First-principles data

r2SCAN predicts that cubic CaIrF6 (Fm-3m) has a μ0M of 0.080 T.
r2SCAN predicts that Y5UN6 (C2/m) has a μ0M of 0.069 T and a spin polarisation at the Fermi level of 12 %.
r2SCAN+rVV10 gives rhombohedral VBSe3 (R-3) a μ0M of 0.14 T and a spin polarisation at the Fermi level of 73 %.
r2SCAN predicts that tetragonal V5Mo4Pd (P4/mmm) has a μ0M of 0.13 T and a spin polarisation at the Fermi level of 27 %.
r2SCAN predicts that cubic Ba2BiMgO6 (Fm-3m) has a μ0M of 0.080 T and a spin polarisation at the Fermi level of -100 %.
r2SCAN predicts that Na3Cr2PaS6 (C2/m) has a μ0M of 0.39 T and a spin polarisation at the Fermi level of 100 %.
r2SCAN+rVV10 gives Y6RhSb2 (P-62m) a μ0M of 0.17 T and a spin polarisation at the Fermi level of 11 %.
r2SCAN predicts that Fe3C (R-3c) has a μ0M of 1.99 T and a spin polarisation at the Fermi level of -55 %. When Fe3C (Pnma) is measured, the saturation magnetisation is 1.495 T.
r2SCAN predicts that monoclinic Mn5Ge3 (C2/c) has a μ0M of 1.63 T and a spin polarisation at the Fermi level of -45 %. In the lab, Mn5Ge3 (P63/mcm) shows a saturation magnetisation of 1.24 T.
r2SCAN+U gives monoclinic SrBiMn2O6 (Cm) a μ0M of 0.70 T and a spin polarisation at the Fermi level of 100 %.
r2SCAN+U gives trigonal CrRhAsO6 (P-31c) a μ0M of 0.27 T and a spin polarisation at the Fermi level of 100 %.
r2SCAN predicts that YMg14Zr (P-6m2) has a μ0M of 0.048 T and a spin polarisation at the Fermi level of 8 %.
r2SCAN gives tetragonal La3Mg2Ag (P4/mmm) a μ0M of 0.016 T and a spin polarisation at the Fermi level of 25 %.
r2SCAN+U gives ZnMnO3 (Pnma) a μ0M of 0.63 T.
r2SCAN+rVV10 gives monoclinic Rb3Sc2CrTe6 (C2/m) a μ0M of 0.089 T.
r2SCAN predicts that Sc3HfZn8 (P3m1) has a μ0M of 0.12 T and a spin polarisation at the Fermi level of 7 %.
r2SCAN predicts that tetragonal Cr2FeRh9 (P4/mmm) has a μ0M of 0.012 T and a spin polarisation at the Fermi level of -30 %.
r2SCAN predicts that Y3Co2B2N3 (I4/mmm) has a μ0M of 0.017 T and a spin polarisation at the Fermi level of -26 %.
r2SCAN predicts that rhombohedral K6PdF12 (R-3) has a μ0M of 0.065 T and a spin polarisation at the Fermi level of -100 %.
r2SCAN predicts that triclinic NpMoO4(OH)2 (P-1) has a μ0M of 0.31 T.
r2SCAN predicts that CoZn3 (I4/mmm) has a μ0M of 0.24 T and a spin polarisation at the Fermi level of 53 %.
r2SCAN predicts that RbCuGaF6 (C2) has a μ0M of 0.080 T.
r2SCAN gives rhombohedral Cs2KNpF6 (R-3m) a μ0M of 0.20 T.
r2SCAN gives antiperovskite Fe3CuN a μ0M of 1.72 T and a spin polarisation at the Fermi level of -74 %. In the lab, Fe3CuN (antiperovskite, Pm-3m) shows a saturation magnetisation of 0.504 T (300 K, 80 nm thick polycrystalline film; value depends on thickness).